First-principles data

- YbNiH$_3$ [Pm$\bar{3}$m]: the free ion's multiplets free f ion's effective moment at 300 K 0.00 μB
- YbNi$_2$Al$_3$ [P6/mmm]: the free ion's multiplets free f ion's effective moment at 300 K 4.5 μB
- Ruddlesden–Popper Nd$_2$Ti$_2$O$_5$S$_2$: the free ion's multiplets free f ion's effective moment at 300 K 3.7 μB
- Ba$_2$NpS$_6$ [I$\bar{4}$m2]: the free ion's multiplets free f ion's effective moment at 300 K 3.8 μB
- EuSnCl$_4$ [P4/mmm]: the free ion's multiplets free f ion's effective moment at 300 K 7.9 μB
- Tm$_4$Ni$_2$InGe$_4$ [C2/m]: the free ion's multiplets free f ion's effective moment at 300 K 7.6 μB